First-principles data

Q: What does HSE06 ΔSCF on r²SCAN+rVV10 geometries give for an N atom (in C2H6N; bonded to 2 C, and to Hf of the surface) of the adsorbed product of the step Zr(NMe2)4 → Zr(NMe2)3* + NMe2* on bare monoclinic-phase HfO2 (-111) substrate (surface concentration Γ = 0.76 nm⁻²) (remark: not checked against measurements; the product may have lower forms)?
A: The core-level N 1s binding-energy shift (relative to N bonded to 2 C and Zr in gaseous Zr(NMe2)4) is -0.80 eV.